According to PBEsol ΔSCF on HSE06 geometries, a Hf atom (bonded to 6 O at 2.02 to 2.22 Å and 1 H at 2.20 Å; bonded to the added H; 3.4 Å into the amorphous Hf0.5Zr0.5O2 from the interface) at interstitial H (charge -2; spin moment 1 μB; 4.5 Å into the amorphous Hf0.5Zr0.5O2 from the interface) in a stack of amorphous Hf0.5Zr0.5O2 on amorphous SiO2 (remark: atoms' shifts narrowly missed their lab check; one small model of the interface; includes a wider rearrangement of the stack; includes a move of the unpaired electrons, which photoemission may not show; the frozen core made Hf's shifts 21% too large in test molecules) has a total minus initial-state Hf 4f BE shift, both measured from the mean line inside the amorphous Hf₀.₅Zr₀.₅O₂ with the defect absent of -0.41 eV.